Simulation summary

Q: What does rev-vdW-DF2 give for hexagonal HfAgGa (P-6m2, no. 187)?
A: The Debye temperature (elastic) is 289.8 K.

Task: estimate the HSEsol result for rhombohedral Gd6TeO12 (R-3, no. 148).
Answer: Debye temperature (elastic) 421.1 K